Simulation summary

With hybrid DFT (HSE06), we obtain for Ba$_{4}$C$_{2}$N$_{4}$Br$_{2}$ICl (P1) a mean interatomic distance between chlorine and its 4 nearest neighbouring atoms of 3.282 angstrom.